Computed values

Task: estimate the AM05 result for Al3Pd2Ag2 (Imm2, #44) (remark: doubtful: it includes the strain energy of another functional's geometry).
Answer: excess enthalpy over a mechanical mixture of Immm Ag4Al3 and Immm Pd4Al3 -27.60 meV per atom